Computed values

Compound & System & Theory & Shortest Zn-W distance from the solute [Å] & Bader charge of the Zn solute [e] & Voronoi volume of the Zn solute [Å³] \\
\hline
Zn solute at the Σ9(114)[1-10] STGB in bcc W & solute at its minimum-energy site, area per solute 0.85 nm² & r2SCAN & 2.60 & -0.38 & 15.1 \\